Computed values

Cu2O(100) with 5.6 bridging OH/nm² (model of native copper oxide), reaction TiCl4 → TiCl3* + Cl* (with one of the surface's OH pulled off it and onto the Ti, so that the unit has no bond to the surface), 1.43 nm² surface unit cell by r2SCAN+rVV10 (remark: this method missed its lab check on barriers; includes a rearrangement of the surface) => activation barrier from the adsorbed state 0.06 eV
amorphous SiO2 with 4.1 OH/nm², reaction Mo(C6H6)2 → Mo(C6H6)* + C6H6, 1.45 nm² surface unit cell by optB88-vdW//r2SCAN+rVV10 (remark: r2SCAN+rVV10 missed its lab check on barriers; a lower path may exist; one patch of a glass that a learned potential made; the products lie above the transition state; the slab has a lower form) => activation barrier from the adsorbed state 1.63 eV
(110) face of silicon in which every outermost atom carries one hydrogen atom, reaction Si2H6 → SiH2(SiH3)* + H* (opening one of the surface's Si-Si bonds), 1.25 nm² surface unit cell by HSE06-D3(BJ)//r2SCAN+rVV10 (remark: r2SCAN+rVV10 missed its lab check on barriers) => activation barrier from the adsorbed state 2.50 eV, ETS relative to the separated reactants 2.16 eV
adsorbate-free β-Ga2O3(010), reaction SiMe3(NMe2) → SiMe3* + NMe2* (dissociative adsorption), surface cell area 1.37 nm² by ωB97M-V//r2SCAN+rVV10 (remark: r2SCAN+rVV10 missed its lab check on barriers) => activation energy from the adsorbed state 0.68 eV, ETS relative to separated reactants -1.43 eV, reverse reaction barrier 2.17 eV